1. Pd$_6$La$_6$P$_{17}$ (I$\bar{4}$3m, no. 217): r2SCAN (remark: metallic, and in good metals electrons carry most of the heat) Pugh's ductility index (B/G) 1.90, compressional wave velocity 5.44 km/s, transverse elastic wave velocity v$_t$ 3.03 km/s, mean sound speed 3.37 km/s, Debye temp. 371 K, minimum lattice thermal conductivity 0.87 W/m-K
2. WSr$_3$O$_6$ (C2/m, no. 12): r2SCAN second-order elastic constant C$_{46}$ -14.1 GPa
3. TaCoGe (Pnma): r2SCAN 400–700 nm absorption cross section per volume of a sphere in water in the small-particle limit 12 μm²/μm³, 700–1350 nm absorption cross section per volume of a sphere in water in the small-particle limit 3.9 μm²/μm³
4. UKSi$_2$O$_7$ (P4/mbm, no. 127): r²SCAN+U ΔE$_f$ -3.18 eV/atom
5. Y4Rh3Au (P4/mmm): r2SCAN ΔE$_f$ -0.86 eV/atom
6. U$_2$P$_3$O$_{12}$ (Cc, no. 9): r²SCAN+U total magnetic moment per atom 0.18 Bohr magnetons per atom
7. MgSc$_6$Sb$_2$ (P$\bar{6}$2m, no. 189): r2SCAN ρ × λ (worst axis) 51.1 ×10⁻¹⁶ Ω m²
8. Zn$_2$Rh$_3$Y (P6/mmm, no. 191): r2SCAN atomic volume 16.6 Å^3/atom
9. ZrBa$_2$OSe$_3$ (Immm, no. 71): HSE06 theoretical band gap E$_g$ 1.71 eV
10. MgIn2GeO6 (R3): r2SCAN in-plane (ab) hole effective mass 2.9 m0, hole effective mass along [001] 3.6 m0
11. ordered W$_{2.5}$Mo$_{0.5}$Cr$_2$ (P4/mmm, no. 123): r2SCAN optical dielectric constant (real part, 633 nm) 5.1, Im(ε) at 633 nm 28
12. Ni$_2$La$_3$Ge$_7$ (Cmmm, no. 65): r2SCAN Bader volume averaged over La sites 21.3 Å³, Bader volume averaged over Ni sites 14.4 Å³, Bader volume averaged over Ge sites 21.2 Å³
13. C$_{10}$H$_{12}$N$_2$O$_6$S$_2$ (P2$_1$/c, no. 14): r²SCAN+rVV10 nearest-neighbour bond length d(H–N) 1.03 angstrom, nearest-neighbour bond length d(C–H) 1.08 angstrom, nearest-neighbour spacing d(C–C) 1.37 angstrom, nearest-neighbour bond length d(O–S) 1.46 angstrom
14. Nb2MoO6 (C2/m): r²SCAN+U ΔE$_f$ -2.62 eV/atom
15. Cu2O (P21/m): HSE06 theoretical band gap E$_g$ 0.36 eV; vs experiment: Cu2O (cubic, Pn-3m): band gap = 2.17 eV (298 K)
16. CoY$_3$La$_2$ (P$\bar{1}$, no. 2): r2SCAN theoretical band gap E$_g$ 0.00 eV